First-principles data

Formula  Symmetry  Case  Theory  Remark  Result
Ni2Pd(10-10) slab  P-3m1  9.0-Å-thick slab  PBEsol  -  density of states within about 0.2 eV of the Fermi energy 1.664 states/eV per atom; spin polarisation in the vicinity of the Fermi level -67.74 %; largest local spin magnetic moment μ_spin 0.839 μB
AsCoTi(010) slab  Pnma  5.5-Å-thick slab  r2SCAN  -  density of states within about 0.2 eV of the Fermi energy 1.079 states/eV per atom
Au3Cu2In(010) slab  Cmmm  19.4-Å-thick slab  TASK  -  density of states within about 0.2 eV of the Fermi energy 0.273 states/eV per atom
Br4Cl2IrK2(001) slab  C2/m  5.8-Å-thick slab  vdW-DF-cx  -  density of states within about 0.2 eV of the Fermi energy 0.894 states/eV per atom; spin polarisation in the vicinity of the Fermi level -40.62 %; largest local spin magnetic moment μ_spin 0.417 μB
Ru5Si4Ti  P4/mmm  -  r2SCAN+D3(BJ)-ATM  -  density of states within about 0.2 eV of the Fermi energy 0.216 states/eV per atom
Co4Cr  I4/m  -  r2SCAN  doubtful  density of states within about 0.2 eV of the Fermi energy 1.026 states/eV per atom; spin polarisation in the vicinity of the Fermi level -60.24 %; largest local spin magnetic moment μ_spin 2.568 μB
Pd2Te3(10-10) slab  R-3  8.1-Å-thick slab  r2SCAN  -  density of states within about 0.2 eV of the Fermi energy 0.523 states/eV per atom
ScNi2Zn  P4/mmm  (110) surface, 11.0 Å film  HSE06  -  density of states within about 0.2 eV of the Fermi energy 0.340 states/eV per atom
Fe4Ni7Pd(001) slab  P-1  6.1-Å-thick slab  PBEsol  -  density of states within about 0.2 eV of the Fermi energy 1.091 states/eV per atom; spin polarisation in the vicinity of the Fermi level -72.41 %; largest local spin magnetic moment μ_spin 2.944 μB
TiCuB  Cmcm  (001) surface, 6.0 Å film  PBEsol  -  density of states within about 0.2 eV of the Fermi energy 0.681 states/eV per atom
FeGaV(110) slab  I4mm  18.1-Å-thick slab  r2SCAN+rVV10  -  density of states within about 0.2 eV of the Fermi energy 0.696 states/eV per atom
AuLa4Ru(001) slab  C2/c  12.2-Å-thick slab  HSE06  -  density of states within about 0.2 eV of the Fermi energy 0.807 states/eV per atom
Al3Cu3Ni  R3m  -  LDA  -  density of states within about 0.2 eV of the Fermi energy 0.334 states/eV per atom
Hf2In5  -  (100) film, ≈10-Å-thick layer  HSE12  -  density of states within about 0.2 eV of the Fermi energy 0.499 states/eV per atom
AuBaPd2(11-20) slab  R-3m  6.9-Å-thick slab  r2SCAN  -  density of states within about 0.2 eV of the Fermi energy 0.370 states/eV per atom
Sc5PtIn4  P4/mmm  (110) surface, 9.2 Å film  HSE06  -  density of states within about 0.2 eV of the Fermi energy 0.391 states/eV per atom